First-principles data

Nb3B2 (#127) by DFT (LDA) → density of states N(E) averaged over approximately EF ± 0.4 eV 0.319 states/eV per atom
SrWO4 (C2/c), Ti substituting for W, 1 in 4 by DFT-PBEsol → net spin magnetization integrated over the cell 2 Bohr magnetons, highest spin moment of any atom 0.371 Bohr magnetons
Ca4MgGa3 (P4/mmm), neutral Ga vacancy (site 3 of 3), 32-atom cell by DFT-r2SCAN → density of states N(E) averaged over approximately EF ± 0.4 eV 0.495 states/eV per atom
Ag2HgSnSTe3 (Cm) by DFT-r2SCAN → a 8.823 Å, b lattice parameter 9.000 Å, cell length c 7.674 Å, D_calc 6.293 g/cc, mean NN distance 2.630 Å, average nearest-neighbor distance around S (CN = 4) 2.562 Å
CoS2O6F2 (#147) by rVV10 → me* 7.97 m₀
Ga2ZnPt2 (100) surface (#127), 3.5 Å film by HISS (remark: doubtful: it includes the strain energy of another functional's geometry) → E_surf 1.6 J/m^2
CuTiHf (110) surface (#129), 10.8 Å film by DFT-r2SCAN → work function Φ 4.0 eV
ZrTaV2Ge2 (P4mm) by HSE03 → density of states N(E) averaged over approximately EF ± 0.4 eV 0.354 states/eV per atom
FeSb4 (#5), Ru at the Fe position (Ru_Fe), 1 in 6 by MACE-MPA-0+D3(BJ) (machine-learned potential) → substitution energy -0.5 eV
Sn2GeSi (#24), Bi at the Sn position (Bi_Sn) (next to 2 Ge and 2 Sn), 1 in 16 by r²SCAN+SOC (remark: doubtful: it includes the strain energy of another functional's geometry) → substitution energy 0.7 eV
Pd2ZrLa (110) surface (#123), 9.5 Å film by DFT-HSE06 → calculated VBM–CBM gap 0.0 eV
Cu12IrNi (#2) by DFT-r2SCAN → average volume per atom 12 Å³/atom
Pd3Ag4 (Immm), (010) surface, 7.9 Å film by DFT-r2SCAN → E_surf 1.3 J/m^2
In2CdO4 (#141), Hf at the In position (Hf_In), 1 in 8 by r²SCAN-L → calculated width of the largest electronic gap close to EF 1.307 eV, calculated energy of the lowest unoccupied state relative to the highest occupied state 0.000 eV
Al3Pd2La (#191), neutral Al-site vacancy (V_Al), 36-atom cell, from the pure elements by DFT-PBEsol → formation energy 2.1 eV
Al3Fe4 (#139) by PBEsol+DMFT → maximum dynamically screened moment of a d shell in the paramagnetic state 1.557 Bohr magnetons, maximum instantaneous local moment of a d shell 2.206 Bohr magnetons, effective mass enhancement 3.678